DFT results

diamond cubic Si, Mg on a lattice site, charge -1, spin 1/2, about C3v symmetry, nucleus: Si with 3 Si at 2.32 to 2.34 Å and 1 Mg at 2.51 Å, 4.17 Å from the atom with the most spin, mean of 3 alike / HSE06 / spin density integrated over the atom's Voronoi cell 0.030 electrons / s-projected spin magnetization within the atom's PAW sphere 0.001 electrons / net p-electron spin within the atom's projector augmented-wave sphere 0.012 electrons / atomic d spin population ρd (PAW sphere) 0.001 electrons